CoGa(BO3)2 (space group No. 148) was studied in r2SCAN+U, where its bulk-to-shear modulus ratio equals 1.67, its P-wave velocity VP equals 9.05 km/s, its shear wave velocity equals 5.22 km/s, its average elastic wave velocity vm equals 5.79 km/s, its Debye temperature TD equals 855 K and its minimum lattice contribution to the thermal conductivity equals 2.7 W/m-K.
La4BiAs2 (space group No. 63) was studied in r2SCAN+rVV10, where its logarithmic derivative of the magnetic moment with respect to volume equals 1.83 and its bulk modulus equals 57.2 GPa.
Within DFT-r2SCAN, MnNpO4(OH)2 (space group No. 2) is found to have a magnetization of 0.44 T.
Pd9Al2Te (space group No. 123) was studied in DFT-r2SCAN, where its bulk modulus equals 168 GPa.
V5S8 (space group P312) was studied in r2SCAN+rVV10, where its logarithmic derivative of the magnetic moment with respect to volume equals 4.93 and its bulk modulus equals 64.5 GPa.
Within r2SCAN+rVV10, C2H9N5O7 (space group No. 2) is found to have an average Bader volume per C atom of 7.7 Å^3, an average Bader volume per H atom of 2.6 Å^3, an average Bader volume per O atom of 14.4 Å^3 and an average Bader volume per N atom of 9.5 Å^3.
Within DFT-r2SCAN, Pd5AgBi2 (space group No. 139) is found to have an average Bader volume per Pd atom of 17.5 Å^3, an average Bader volume per Ag atom of 17.0 Å^3 and an average Bader volume per Bi atom of 20.0 Å^3.
Within DFT-r2SCAN, MgMnRu2C (space group No. 123) is found to have an ε2^inter(3 eV) of 16 and an ε2^inter(5 eV) of 7.5.
Within DFT-r2SCAN, BaSrRh2In4 (space group No. 38) is found to have a density of states at the Fermi level of 0.45 per eV per atom.
Within DFT-r2SCAN, Nb4GeC2P (space group P-6m2) is found to have a per-atom electron population of the occupied Nb(4d) states of 4.1, a centroid of the occupied Nb 4d PDOS (EF = 0) of -3.65 eV, a per-atom electron population of the occupied Ge(4s) states of 1.3, a centroid of the occupied Ge 4s PDOS (EF = 0) of -9.00 eV, a per-atom electron population of the occupied Ge(4p) states of 2.8 and a centroid of the occupied Ge 4p PDOS (EF = 0) of -3.12 eV.
ScZr3Sn (space group No. 2) was studied in DFT-r2SCAN, where its stiffness matrix element C11 equals 141 GPa, its stiffness matrix element C12 equals 62.5 GPa, its stiffness matrix element C13 equals 67.5 GPa, its stiffness matrix element C22 equals 169 GPa, its stiffness matrix element C23 equals 54.6 GPa and its stiffness matrix element C33 equals 153 GPa.
Within r2SCAN+U, Sr3LaMn4O10 (space group Pm) is found to have a La-site Vzz of 11.3 ×10²¹ V/m², a La-site field-gradient asymmetry parameter of 0.08, a size of the La NMR quadrupolar coupling CQ of 56.3 MHz and a La NQR frequency ν_NQR (highest line) of 12.1 MHz.
Within r2SCAN+rVV10, Cs3KAg2H6 (space group P-3m1) is found to have a mean atoms-in-molecules (AIM) charge on Cs of 0.77 e, a mean atoms-in-molecules (AIM) charge on K of 0.79 e, a mean atoms-in-molecules (AIM) charge on Ag of -0.03 e and a mean atoms-in-molecules (AIM) charge on H of -0.51 e.
Within r2SCAN+SOC, MoCoNi14 (space group Amm2) is found to have a Mo orbital magnetic moment (spin quantization axis along b) of -0.001 μ_B, a Co orbital magnetic moment (spin quantization axis along b) of 0.062 μ_B, a μ_orb of Mo (spins ∥ c) of -0.006 μ_B and a μ_orb of Co (spins ∥ c) of 0.056 μ_B.
Sr2RuAuN (space group No. 123) was studied in DFT-r2SCAN, where its average Bader volume per Sr atom equals 18.4 Å^3, its average Bader volume per Ru atom equals 25.4 Å^3, its average Bader volume per Au atom equals 34.6 Å^3 and its average Bader volume per N atom equals 13.3 Å^3.
KUI2Br8 (space group No. 2) was studied in r2SCAN+rVV10, where its local magnetic moment on U equals 1.20 μ_B.